We ran transition-state theory on PBEsol with r2SCAN+rVV10's prefactor on the isolated Ni adatom on Os(0001) at an A step (square microfacet) (remark: the same calculation in r2SCAN+rVV10 missed its lab check on barriers) and found that its hop frequency per pathway on the terrace at 25 °C is 790000 s⁻¹, its hop frequency per pathway on the terrace at 100 °C is 1.7e+07 s⁻¹, its hop frequency per pathway on the terrace at 250 °C is 6e+08 s⁻¹ and its hop frequency per pathway on the terrace at 400 °C is 4.2e+09 s⁻¹.
When an isolated Fe adatom at a close-packed step edge of Cu(100) is calculated with transition-state theory on PBEsol with r2SCAN+rVV10's prefactor (remark: the same calculation in r2SCAN+rVV10 missed its lab check on barriers), the hop frequency per pathway on the terrace at 25 °C is 8.3 s⁻¹, the hop frequency per pathway on the terrace at 100 °C is 1800 s⁻¹, the hop frequency per pathway on the terrace at 250 °C is 870000 s⁻¹ and the hop frequency per pathway on the terrace at 400 °C is 2.6e+07 s⁻¹.
When a single Au adatom at a triangular-microfacet step edge (B step) on the (111) face of Al is calculated with transition-state theory on RPBE with r2SCAN+rVV10's prefactor (remark: the same calculation in r2SCAN+rVV10 missed its lab check on barriers; only a scale, as the barrier is under 3 kT), the hop frequency per pathway on the terrace at 250 °C is 1.4e+11 s⁻¹ and the hop frequency per pathway on the terrace at 400 °C is 2.4e+11 s⁻¹.